Within ωB97M-V//r2SCAN+rVV10, tricarbonyl(trimethylenemethane)ruthenium adsorbed on a full inhibitor layer of (dimethylamino)trimethylsilane (bound by SiMe3(NMe2) + H* → SiC3H9* + C2H7N; 2.7 per nm²) on a-Al2O3 with a surface OH coverage of 7.2 per nm² (1.11 nm² supercell) (remark: not checked against measurements; one patch of a glass that a learned potential made; the slab has a lower form) is found to have a molecular adsorption energy (negative if bound) of -0.71 eV. Within r2SCAN+rVV10, H2 adsorbed on methylated amorphous SiO2 (a model of SiOCH), with 2.8 Si-CH3 and 1.4 OH per nm², carrying the product of Mo(CO)6 → Mo(CO)5* + CO (1.45 nm² cell) (remark: not checked against measurements; one patch of a glass that a learned potential made; the slab may have a lower form) is found to have a molecular adsorption energy (negative if bound) of -0.07 eV. MoCl5 adsorbed on a full inhibitor layer of butanal (bound by butanal → C4H7O* + H*; 3.8 per nm²), less one molecule per cell, on clean C54-TiSi2(001) surface (1.57 nm² supercell) was studied in optB88-vdW//r2SCAN+rVV10 (remark: not checked against measurements; a better pose may have been missed; the slab has a lower form), where its molecular adsorption energy (negative if bound) equals -1.96 eV. Within r2SCAN+rVV10, TiCl4 adsorbed on TiN(111) ending in a complete oxygen layer at the would-be nitrogen sites, with every third O atom bonded to H (0.93 nm² supercell) (remark: not checked against measurements) is found to have a molecular adsorption energy (negative if bound) of -0.91 eV. Dichlorobis(cyclopentadienyl)hafnium adsorbed on a full inhibitor layer of bis(dimethylamino)dimethylsilane (bound by SiMe2(NMe2)2 → SiC4H12N* + C2H6N*; 1.3 per nm²), less one molecule per cell, on bare W(110) (1.48 nm² cell) was studied in optB88-vdW//r2SCAN+rVV10 (remark: not checked against measurements), where its molecular adsorption energy (negative if bound) equals -1.60 eV. Within optB88-vdW//r2SCAN+rVV10, tetrakis(tert-butoxo)hafnium adsorbed on a full inhibitor layer of bis(dimethylamino)dimethylsilane (bound by SiMe2(NMe2)2 + H* → SiC4H12N* + C2H7N; 1.7 per nm²), less one molecule per cell, on amorphous HfO2 with 6.7 OH per nm² (1.19 nm² cell) (remark: not checked against measurements; crowded by its periodic images; one patch of a glass that a learned potential made) is found to have a molecular adsorption energy (negative if bound) of -1.84 eV. MoO2Cl2 adsorbed on a full inhibitor layer of phenol (bound by phenol → C6H5O* + H*; 1.7 per nm²) on amorphous Si3N4 with 4.3 NH2 and 4.3 NH per nm² (1.16 nm² cell) was studied in rev-vdW-DF2//r2SCAN+rVV10 (remark: not checked against measurements; one patch of a glass that a learned potential made; the slab has a lower form), where its molecular adsorption energy (negative if bound) equals -1.19 eV. Within optB88-vdW//r2SCAN+rVV10, HfCl4 adsorbed on a full inhibitor layer of HCOOH (bound by HCOOH → CHO2* + ½ H2; 6.7 per nm²), less one molecule per cell, on Cu (111), bare (1.48 nm² supercell) (remark: not checked against measurements) is found to have a molecular adsorption energy (negative if bound) of -2.09 eV. Within rev-vdW-DF2//r2SCAN+rVV10, tetrakis(dimethylamido)hafnium adsorbed on a full inhibitor layer of butanethiol (bound by BuSH → C4H9S* + ½ H2; 5.7 per nm²), less one molecule per cell, on bare Ru(0001) (1.57 nm² cell) (remark: not checked against measurements) is found to have a molecular adsorption energy (negative if bound) of -0.60 eV. MoF6 adsorbed on non-crystalline RuO2 skin on Ru(0001) carrying 3.8 OH groups per nm² (native oxide of ruthenium, modelled) (1.57 nm² supercell) was studied in r2SCAN+rVV10 (remark: not checked against measurements; a structure isn't fully relaxed; one patch of a glass that a learned potential made; the reference surface relaxed to a lower form), where its molecular adsorption energy (negative if bound) equals -1.59 eV. HfCl4 adsorbed on a full inhibitor layer of bis(dimethylamino)dimethylsilane (bound by SiMe2(NMe2)2 → SiC6H17N2* + ½ H2; 1.2 per nm²), less one molecule per cell, on bare Pt(111) (1.67 nm² cell) was studied in r2SCAN+rVV10 (remark: not checked against measurements; a better pose may have been missed), where its molecular adsorption energy (negative if bound) equals -2.48 eV. Butanoic acid adsorbed on Mo (110), bare (1.12 nm² supercell) was studied in rev-vdW-DF2//r2SCAN+rVV10 (remark: this method missed its lab check on desorption), where its molecular adsorption energy (negative if bound) equals -1.79 eV. MoO2Cl2 adsorbed on a full inhibitor layer of aniline (bound by aniline + OH* → C6H6N* + H2O; 3.9 per nm²) on a-Ta2O5 with a surface OH coverage of 4.7 per nm² (1.27 nm² supercell) was studied in HSE06-D3(BJ)//r2SCAN+rVV10 (remark: not checked against measurements; one patch of a glass that a learned potential made; the slab has a lower form), where its molecular adsorption energy (negative if bound) equals -0.67 eV. Within r2SCAN+rVV10, HfI4 adsorbed on AlN(0001), with NH2 on three in four of the top Al atoms and NH3 on the rest (1.00 nm² cell) (remark: not checked against measurements; the polar slab has an unscreened field) is found to have a molecular adsorption energy (negative if bound) of -1.69 eV.